| formula | theory | d_reactant(Ru-P), leaving ligand [Å] | total Wiberg-Mayer bond index to the leaving ligand | k_rel (relaxed force constant) of the bond undergoing dissociation [N/m] | Bader charge of the leaving ligand in the reactant [e] | non-ZPE-corrected dissociation energy to fragments in their unrelaxed geometries [kJ/mol] |
|---|---|---|---|---|---|---|
| gas-phase reaction Ru(CO)4(PH3) → Ru(CO)4 + PH3 | PBE0-D3(BJ) | 2.334 | 0.41 | 144 | 0.17 | 155 |